Simulation summary

When In8Bi (I4/mmm) is calculated with r²SCAN, the real relative permittivity (n² − k²) at 633 nm is -37 and the imaginary part of the relative permittivity at 633 nm is 21.
We ran r²SCAN on tetragonal Sc4RuPt3 (I4/mmm, no. 139) and found that its real relative permittivity (n² − k²) at 633 nm is -4.8 and its imaginary part of the relative permittivity at 633 nm is 10.